DFT results

* α-alumina (R-3c), P_Al, total magnetic moment 1 μB for q = -1 and 0 μB for q = -2: HSE06 (remark: such energies were too low in their lab check) vertical emission energy if radiative (electron capture at charge -1) 0.30 eV, vertical photoionization energy (electron release from charge -2) 3.82 eV, vertical emission energy if radiative (hole capture at charge -2) 4.30 eV, vertical photoionization energy (hole release from charge -1) 7.81 eV
* ruthenium aluminide (Pm-3m), free-standing (110) nanofilm (thickness 1.9 nm), thickness: 9 atomic layers, adsorbate: H (ordered, top side only), coverage: 7.9 atoms/nm²: RPBE on rescaled r2SCAN geometries (remark: this method missed its lab check on elements' work functions) work function (mean of the top and bottom faces) 4.69 eV
* HfAl2O5 in the amorphous state, reaction Al-O + H2O → Al-OH + H-O of one molecule with one Al-O bond, at one 1.77 Å bond picked as typical, with the attacked Al bonded to 4 O, and the leaving O to 2 Al and 1 Hf at angles of 113° and 142° to the bond, with the molecule beside it, before it reacts: r2SCAN+rVV10 (remark: a learned potential made the glass; other bonds change too) distance from the attacked Al to the leaving O 1.74 Å, distance from the attacked Al to the molecule's O 2.65 Å, distance from the molecule's O to the transferred H 0.98 Å, distance from the leaving O to the transferred H 3.05 Å
* low-density a-InGaZnO4 (ρ = 4.75 g/cm³), O atom (bonded to 3 Ga at 1.87 to 1.90 Å), quenched structure 6, no defects: r2SCAN (remark: such values missed their lab check; a learned potential made the glass) quadrupole coupling C_Q of ¹⁷O 5.79 MHz, field-gradient asymmetry η 0.05
* planar-constrained hexagonal h-Al0.75Sc0.25N with 12.5% of the cations replaced by Lu, σ = 0, single SQS configuration, Al30Sc12Lu6N48: LDA (remark: not checked against measurements) energy relative to the wurtzite phase 52.2 meV per formula unit
* pair of neutral B and F atoms in vacuum, in the lowest electronic state located: scalar-relativistic r2SCAN energy of the next electron configuration found above the lowest (0.3 Å apart) 0.36 eV, energy of the next electron configuration found above the lowest (0.35 Å apart) 0.44 eV, energy of the next electron configuration found above the lowest (0.4 Å apart) 0.91 eV
* Ga2O3 in the amorphous state, O atom (bonded to 3 Ga; 3.81 Å from the defect) at an O vacancy holding one H (charge -1; as H on metal; the missing O was bonded to 4 Ga; nearest metals Ga at 1.9 Å, Ga at 2.1 Å, Ga at 2.2 Å, Ga at 2.3 Å and Ga at 3.2 Å): HSE06 on r2SCAN geometries (remark: such values missed their lab check; a learned potential made the glass; metals trap two of the electrons, and in HSE06 such forms are almost never as stable as charge +1) quadrupole coupling C_Q of ¹⁷O 6.10 MHz
* Pt(111) with an adatom, reaction PtCl2(NH3)* + NH3(g) → PtCl2(NH3)2* at the added Pt atom (originally bonded to 3 Pt), simulation cell with a 1.67 nm² cross-section parallel to the surface: rev-vdW-DF2//r2SCAN+rVV10 (remark: not checked against measurements; a state may be metastable; its electronic state is in doubt; r2SCAN+rVV10's magnetism here may be an artefact) reaction energy of the ligand's uptake -0.77 eV
* bare W(110), tetrakis(dimethylamido)hafnium adsorbed on a full inhibitor layer of butanoic acid (bound by nPrCOOH → C4H7O* + O* + ½ H2; 4.0 per nm²), 1.48 nm² cell: optB88-vdW//r2SCAN+rVV10 (remark: not checked against measurements) molecular adsorption energy (negative if bound) -1.20 eV
* clean TiN(100) surface, bis(tert-butylimido)bis(dimethylamido)molybdenum adsorbed on a full inhibitor layer of bis(dimethylamino)dimethylsilane (bound by SiMe2(NMe2)2 → SiC4H12N* + C2H6N*; 1.1 per nm²), cell footprint 1.78 nm²: optB88-vdW//r2SCAN+rVV10 (remark: not checked against measurements) molecular adsorption energy (negative if bound) -1.08 eV
* (NH2 + H)/Si(100)-(2×1) (one pair per dimer, all NH2 on one side of the row), Cl atom (bonded to Zr; one of 4 alike) of intact adsorbed ZrCl4, 0.85 nm⁻² coverage: r2SCAN ΔSCF on r2SCAN+rVV10 geometries (remark: its lab check passed, but had no case like this) core-level Cl 2p3/2 binding energy (from the vacuum level of the adsorbate-free surface, calibrated to one measured line) 202.67 eV
* Al3Ni (Pnma), V_Al: r2SCAN + transition-state theory with r2SCAN vibrations (remark: this method missed its lab check on diffusion in compounds) log10 of the defect's own diffusion coefficient in cm²/s at 300 °C (along a) -7.4
* β-Ga2O3(010) capped with amorphous SiO2, Ga atom (bonded to 4 O at 1.83 to 1.87 Å; 5.4 Å into the β-Ga2O3 from the interface) in a stack: r2SCAN ΔSCF on HSE06 geometries (remark: atoms' shifts narrowly missed their lab check; one small model of the interface) core-level Ga 2p binding-energy shift (relative to the mean line inside the β-Ga2O3) -0.07 eV
* ZrSiO4 in the amorphous state, one He atom, at the minimum-energy site of one simulation cell, centre 2.78 Å from the closest atom of the guest-free glass, closest contact He···O = 2.79 Å: r2SCAN on r2SCAN+rVV10 geometries (remark: not checked against measurements; a learned potential made the glass) solution energy (from the free gas, negative if bound) 0.01 eV
* SiClI2* ⟶ SiI2* + Cl* at the Ni-terminated (100) facet of δ-phase Ni2Si (lattice constants b < a < c): rev-vdW-DF2 (remark: the barrier may be far too high, as the path may not begin at the reactant's lowest pose) Cl-Si distance in the transition state (breaking bond) 2.88 Å, magnitude of the transition state's imaginary frequency (rigid slab) 75 cm-1, net Bader charge on the adsorbate in the transition state -0.16 e, zero-point correction to the forward barrier -0.01 eV
* tetragonal (P42/nmc) HfO2 co-doped with 6.25 at.% La and 6.25 at.% Nb (cation basis), epitaxially strained to the (001) plane of the polar phase at -2% biaxial strain, in its own lowest-energy orientation, single Hf28La2Nb2O64 SQS: r2SCAN+rVV10 (remark: not checked against measurements; the tetragonal cell is distorted, and is tetragonal only on average) shortest edge of the pseudocubic cell 4.957 Å, middle edge of the pseudocubic cell 5.152 Å, longest edge of the pseudocubic cell 5.288 Å